Na3LiTe2 (space group P-4m2); SevenNet-l3i5+D3(BJ) (machine-learned potential); ΔE_f -0.94 eV/atom